Computed values

compound; symmetry; functional; remark; ΔEf [eV per atom]; observed
LiAlSi2O6; C2/c; PBEsol+D3; doubtful: it includes the strain energy of another functional's geometry; -2.85; formation enthalpy -3055 kJ/mol (α-spodumene)
AlInScN3; P3m1; PET-OMAD-S (machine-learned potential); -; -1.01; -